First-principles data

hybrid DFT (HSE06) run on Ir3 Zr5 (space group P6_3/mcm, #193), Au substituting for Ir, 8.33% Au substitution finished: density of states N(E) averaged over approximately E_F ± 0.4 eV = 0.703 states/eV per atom
DD-RSH-CAM run on delafossite YCuO2 (space group R-3m, #166), Rh substituting for Cu, 25% Rh substitution finished: calculated largest eigenvalue gap in the neighborhood of the Fermi level = 3.255 eV, calculated HOMO-LUMO energy gap ΔE_HL = 3.255 eV, net μ_spin per cell = 2 μB; vs expt.: undoped YCuO2 (phase not stated): optical gap = 3.5 eV
PBE0 run on Hf3TiO8 (space group Pm), Zr substituting for Hf (site 3 of 3), 1 in 12 finished: calculated largest eigenvalue gap in the neighborhood of the Fermi level = 4.740 eV, calculated HOMO-LUMO energy gap ΔE_HL = 4.740 eV
DFT (PBEsol) run on AlB3P4 (space group R3m), N substituting for P (site 3 of 4), 1 in 16 finished: substitutional energy = -2.5 eV
hybrid DFT (HSE06) run on C5 Mo1 Ta2 Zr2(010) slab (space group Imm2, #44), 4.5 Å slab finished: calculated bandgap = 0.0 eV
HSE06+D3 run on As1 Cd1 I1 Sr1 (space group R-3m, #166) finished: V/N = 33 A^3/atom
PET-MAD-S 1.6 (machine-learned potential) run on Au3 Ge1 Mg4 (space group P4/mmm, #123), neutral Mg-on-Au antisite (next to 6 Au and 8 Mg), 32-atom cell, μ_i = μ_i(pure element) finished: formation enthalpy = 0.9 eV
rVV10 run on Cd1 Pb1 Se4 Sn2 (space group Pm, #6), neutral Sn vacancy (site 2 of 2), 32-atom cell, μ_i = μ_i(pure element) finished: formation enthalpy = 1.3 eV
HSE12s run on Hg2 Rh1 (space group P4/mmm, #123), Cd substituting for Hg, sublattice concentration 1/16 finished: density of states N(E) averaged over approximately E_F ± 0.4 eV = 0.280 states/eV per atom
DFT (PBEsol) run on Ga3 Hf1 Nb2 (space group P2/m, #10) finished: density of states N(E) averaged over approximately E_F ± 0.4 eV = 0.460 states/eV per atom
DFT (PBEsol) run on In1 N3 Sc2(010) slab (space group Pmmn, #59), 9.1 Å slab finished: E_vac − E_VBM = 4.0 eV
SOGGA run on Ag4 Pd1 Sr1 (space group F-43m, #216), neutral Sr vacancy, 24-atom cell, μ_i = μ_i(pure element) (remark: doubtful: it includes the strain energy of another functional's geometry) finished: formation enthalpy = 3.6 eV
HISS run on Mg5 Zn1(10-10) slab (space group R32, #155), 7.7 Å slab finished: density of states N(E) averaged over approximately E_F ± 0.2 eV = 0.362 states/eV per atom
DFT (PBEsol) run on Cu2 Ge1 Hg1 S1 Se3(010) slab (space group Cm, #8), 8.0 Å slab finished: E_vac − E_VBM = 5.4 eV
HISS+SOC run on Ti2Pt2Pd (space group P4/mbm), (100) surface, 3.6 Å film finished: density of states N(E) averaged over approximately E_F ± 0.2 eV = 0.581 states/eV per atom
SOGGA run on Al3 Pt1 Ta2(10-10) slab (space group P6_3/mmc, #194), 4.5 Å slab (remark: doubtful: it includes the strain energy of another functional's geometry) finished: surface formation energy = 2.4 J/m2